DFT results

Calculations on Fe3CoNi (R3m) with DFT (PBEsol) (remark: not the ground state) yield a frequency of the lowest Γ-point optical mode (negative values denote imaginary frequencies) of 55.94 cm-1.
Calculations on Pt substituting for Cu in CuF3 (Im-3) (1 in 8) with r²SCAN+D3(BJ) (remark: doubtful) yield a substitution energy E_sub of -0.6 eV.
Calculations on a neutral Ge-on-Co antisite defect (6-fold site) in Zr4Co7Ge6 (Im-3m) (34-atom supercell) with r²SCAN+rVV10 yield a DOS within ~0.4 eV of EF of 0.680 states/eV per atom.
Calculations on a Ti-for-Lu substitution in scheelite-type lutetium orthovanadate (1/4 substitution) with r2SCAN meta-GGA yield a substitution energy E_sub of 3.2 eV.
With SCAN+rVV10, we obtain for the (010) IrSb2 surface (P21/c) (d_slab = 6.6 Å) an ionization potential of 4.8 eV.
With HSE06 hybrid DFT, we obtain for the (110) TaNbMo2 surface (P4/mmm) (d_slab = 6.8 Å) a work function of 4.7 eV.
Calculations on the (001) surface of OsGa2 (Fddd) (10.9 Å film) with WC (remark: doubtful: it includes the strain energy of another functional's geometry) yield a surface energy per unit area of 2.0 J m-2.
With SevenNet-0 (machine-learned potential), we obtain for BaRhPdBi2 (P21/m) a K0 of 71 GPa.